Simulation summary

At the r2SCAN level, an Al atom occupying a Hf lattice site paired with a Si atom occupying a Hf lattice site in HfO₄Zr (Pc) (an ordered alloy) (remark: the host may rearrange around Al_Hf–Si_Hf(+1)) shows an ε(+/0) − Ev of 0.22 eV.
At the r2SCAN level, alpha-N₄Si₃ shows a Si–N nearest-neighbor distance of 1.72 Å.
According to r2SCAN with HSE06 band edges, an Al-on-Zn antisite defect in Al₂O₄Zn spinel (in the growth that favours it most) has a formation energy with the Fermi level at midgap of -0.85 eV.
At the r2SCAN with HSE06 band edges level, a F atom occupying an O lattice site in Mg₃O₄Zn (Pm-3m) (site 3d at 0.5 0 0, in the growth that favours it most) shows a charge-state +1 formation energy (EF at the VB maximum) of -1.64 eV and a charge-state 0 formation energy (EF at the VB maximum) of 2.54 eV.
At the r2SCAN+rVV10 with HSE06 band edges level, a Ni atom occupying a Cd lattice site in CdSb₂Si (I-42d) shows an ε(0/-) − Ev of 0.29 eV, an Ec − ε(0/-) of 0.65 eV, an ε(-/2-) − Ev of 0.72 eV and an Ec − ε(-/2-) of 0.22 eV.
At the r2SCAN+rVV10 with HSE06 band edges level, Sn on In's site in Ag2InAlSe4 (I-4) shows a full width at half maximum of the emission band at 300 K for hole capture at charge 0 of 0.31 eV.
According to r2SCAN+rVV10, a dilute Sn impurity in NiAs-type ScTe (remark: it replaces Te) has a ΔH_sol at saturation of 0.11 eV and a ΔV on adding the solute of 2.3 Å³ per solute atom.
According to r2SCAN, Hf2NbC3 (P-3m1) has a calculated energy gap including spin-orbit interaction of 0.00 eV.
At the r2SCAN with HSE06 band edges level, a S self-interstitial in BiGaIr₂S₆ (P2₁/m) (in the growth that favours it most) (remark: further charges may be stable) shows a formation energy with the Fermi level at midgap of 1.38 eV.
According to r2SCAN, Sm₅Tl₃(110) (I4/mcm) (terminated by 2 Sm, with Tl beneath) has a WF of 3.1 eV.
According to r2SCAN+rVV10, Cs₂P₃(110) (Fmmm) (Cs-terminated, with 2 P beneath) has an E_surf of 0.2 J m-2.
At the HSE06 level, O₃PbS₂ (Pbca) shows a calculated monolayer bandgap Eg of 4.91 eV.
At the DD-RSH-CAM level, H at an interstitial site in As₂HfO₇ (P2₁/c) shows an ε(+/-) − Ev of 5.98 eV and an Ec − ε(+/-) of 2.89 eV.
At the r2SCAN+rVV10 level, Sc₂Te₃(010) (Immm) (Sc₂Te₃-terminated, with Sc₂Te₃ beneath) shows a displacement of surface scandium atoms away from the middle of the slab of -0.17 Å.
At the r2SCAN+rVV10 with HSE06 band edges level, a K atom occupying a Ba lattice site in BaGa₂Se₄ (Cccm) (remark: further charges may be stable) shows an ε(0/-) − Ev of 0.34 eV and an Ec − ε(0/-) of 2.47 eV.
At the r2SCAN+rVV10 with HSE06 band edges level, a Co atom occupying a Cd lattice site in Ag₂CdSSe₃Si (Cm) (remark: further charges may be stable) shows an unpaired-electron count n_unp at a net charge of 0 of 3 and an unpaired-electron count n_unp at a net charge of -1 of 2.
According to r2SCAN+rVV10 with HSE06 band edges, a vanadium atom occupying a Mg lattice site in Ag₂MgSiTe₄ (I-42m) (in the growth that favours it most) (remark: further charges may be stable) has a formation energy with the Fermi level at midgap of 1.13 eV.
At the HSE06 level, a C atom occupying a N lattice site paired with a B vacancy defect in BN (F-43m) (remark: C_N–v_B(-3) may not be converged; C_N–v_B can rearrange into a lower defect; v_B(-3) may not be converged) shows a binding energy (positive means attraction) for Fermi level at the conduction band minimum of -3.13 eV.
According to r2SCAN, a dilute Rh impurity in tetragonal O₃RuSr (I4/mcm) (remark: it replaces Ru) has a ΔH_sol at saturation of 0.08 eV, a ΔV on adding the solute of 0.4 Å³ per solute atom and an impurity magnetic moment of 0.2 μ_B.
According to r2SCAN, the (111) surface of TbCu4Au (F-43m) (ending in 3 Cu over Au and, on the other side, ending in Tb over Cu) has a mean specific surface energy of 1.51 J m-2 and an average isotropic surface stress (positive = tensile) of 1.9 N/m.
According to r2SCAN+rVV10, C₁₇H₉Cl₂NO₃Pb(100) (P-1) (H-terminated, with Cl beneath, from the bulk band edges) has an ionization energy of 6.2 eV.
According to r2SCAN, the (001) surface of kukharenkoite-(La) (Ba₂C₃FLaO₉) (BaF-terminated, with 2 O beneath) has an isotropic part of the surface stress tensor (positive for tension) of 0.0 N/m.
According to r2SCAN+rVV10 with HSE06 band edges, a P vacancy defect in CdPSb (C2) (in the growth that favours it most) has a formation energy with the Fermi level at midgap of 1.04 eV.
At the r2SCAN level, SiTa₂(110) (I4/mcm) (terminated by 2 Ta, with Ta beneath and, on the other side, Ta-terminated, with 2 Si beneath) shows a mean specific surface energy of 3.06 J m-2 and an average isotropic surface stress (positive = tensile) of 1.4 N/m.